1. Zr6AgIn [Pm-3]: HSE06 near-Fermi-level density of states (DOS, window half-width ≈ 0.4 eV) 0.729 states/eV per atom
2. Sc8BiSb5 [I-4], Sn substituting for Sb (site 1 of 2), 1 in 10: r2SCAN near-Fermi-level density of states (DOS, window half-width ≈ 0.4 eV) 0.941 states/eV per atom
3. Zn3Cu2Ni [P4/mmm, no. 123]: r2SCAN near-Fermi-level density of states (DOS, window half-width ≈ 0.4 eV) 0.327 states/eV per atom
4. Sc5Se4S [I4/m], neutral S-on-Se antisite, 30-atom cell: LDA (remark: doubtful: the average over energy may be far from the value at the Fermi level itself, and can even change the other way) near-Fermi-level density of states (DOS, window half-width ≈ 0.4 eV) 0.539 states/eV per atom